We ran DFT (r2SCAN) on the 119Sn Mössbauer spectrum of Sc2Pt2Ga3Sn [Cm, monoclinic] and found that its isomer shift against CaSnO3 or SnO2 (Sn) is 1.60 mm/s, its quadrupole splitting (Sn) is -0.38 mm/s, its field gradient Vzz (Sn) is 4.38 ×10²¹ V/m² and its field gradient's asymmetry (Sn) is 0.50.
When the 119Sn Mössbauer spectrum of InSnSbSe [R3m, rhombohedral] is calculated with r2SCAN+rVV10, the isomer shift against CaSnO3 or SnO2 (Sn) is 3.27 mm/s, the quadrupole splitting (Sn) is 1.55 mm/s, the field gradient Vzz (Sn) is -18.7 ×10²¹ V/m² and the field gradient's asymmetry (Sn) is 0.00.
When the 119Sn Mössbauer spectrum of LaIr2SnAs [P4/nmm, tetragonal] is calculated with DFT (r2SCAN), the isomer shift against CaSnO3 or SnO2 (Sn) is 1.52 mm/s, the quadrupole splitting (Sn) is 0.41 mm/s, the field gradient Vzz (Sn) is -4.89 ×10²¹ V/m² and the field gradient's asymmetry (Sn) is 0.00.
When the 119Sn Mössbauer spectrum of CuSn(BO3)2 [P-1, triclinic] is calculated with DFT (r2SCAN), the isomer shift against CaSnO3 or SnO2 (Sn) is 0.05 mm/s, the quadrupole splitting (Sn) is 0.80 mm/s, the field gradient Vzz (Sn) is -9.63 ×10²¹ V/m² and the field gradient's asymmetry (Sn) is 0.14.